Computed values

Co$_2$MnSe$_4$ (cobalt manganese selenide) in Fd$\bar{3}$m, cubic / DFT-r2SCAN / mean Co on-site force constant: 210 N/m / mean Mn on-site force constant: 118 N/m / mean Se on-site force constant: 156 N/m
SbB$_3$O$_6$ in C2, monoclinic / DFT-r2SCAN / mean Sb on-site force constant: 290 N/m / mean B on-site force constant: 600 N/m / mean O on-site force constant: 410 N/m
YPdF$_5$ (yttrium palladium fluoride) in P$\bar{1}$, triclinic / DFT-r2SCAN / mean Y on-site force constant: 262 N/m / mean Pd on-site force constant: 373 N/m / mean F on-site force constant: 120 N/m
RuIrO4 in Cmmm / DFT-r2SCAN / mean Ru on-site force constant: 515 N/m / mean Ir on-site force constant: 652 N/m / mean O on-site force constant: 294 N/m
La$_2$ZrO$_5$ (lanthanum zirconium oxide) in Pnma, orthorhombic / DFT-r2SCAN / mean La on-site force constant: 189 N/m / mean Zr on-site force constant: 351 N/m / mean O on-site force constant: 150 N/m
ordered CaHf$_{0.5}$Zr$_{0.5}$O$_3$ in P2$_1$/c, monoclinic / DFT-r2SCAN / mean Ca on-site force constant: 120 N/m / mean Hf on-site force constant: 373 N/m / mean Zr on-site force constant: 361 N/m / mean O on-site force constant: 182 N/m
Na5Er4Si4O16F in I-4 / DFT-r2SCAN / mean Na on-site force constant: 49 N/m / mean Er on-site force constant: 255 N/m / mean Si on-site force constant: 766 N/m / mean O on-site force constant: 283 N/m / mean F on-site force constant: 91 N/m
Ba$_2$CaC$_6$O$_6$N$_6$ in R$\bar{3}$, rhombohedral / DFT-r2SCAN / mean Ba on-site force constant: 86 N/m / mean Ca on-site force constant: 133 N/m / mean C on-site force constant: 842 N/m / mean O on-site force constant: 380 N/m / mean N on-site force constant: 589 N/m
KGd(SO$_4$)$_2$·H$_2$O in P2$_1$/c, monoclinic / DFT-r2SCAN / mean K on-site force constant: 29 N/m / mean Gd on-site force constant: 226 N/m / mean H on-site force constant: 281 N/m / mean S on-site force constant: 1245 N/m / mean O on-site force constant: 387 N/m
AgCuGa2Se4 in I-4 / DFT-r2SCAN / mean Ag on-site force constant: 57 N/m / mean Cu on-site force constant: 54 N/m / mean Ga on-site force constant: 146 N/m / mean Se on-site force constant: 137 N/m
NbFeAs (niobium iron arsenide) in Pnma, orthorhombic / DFT-r2SCAN / mean Nb on-site force constant: 150 N/m / mean Fe on-site force constant: 126 N/m / mean As on-site force constant: 210 N/m
C36 HfZn2 in P63/mmc / DFT-r2SCAN / mean Hf on-site force constant: 127 N/m / mean Zn on-site force constant: 103 N/m
hauerite (MnS$_2$) in Pa$\bar{3}$, cubic / DFT-r2SCAN / mean Mn on-site force constant: 75 N/m / mean S on-site force constant: 141 N/m
Sr$_3$Pt$_2$O$_6$ (strontium platinum oxide) in C2/c, monoclinic / DFT-r2SCAN / mean Sr on-site force constant: 113 N/m / mean Pt on-site force constant: 533 N/m / mean O on-site force constant: 186 N/m
Y$_3$AgGeS$_7$ in P6$_3$, hexagonal / DFT-r2SCAN / mean Ag on-site force constant: 107 N/m / mean Y on-site force constant: 101 N/m / mean Ge on-site force constant: 268 N/m / mean S on-site force constant: 126 N/m
claudetite II (As2O3) in P21/c / r2SCAN+rVV10 / mean As on-site force constant: 377 N/m / mean O on-site force constant: 234 N/m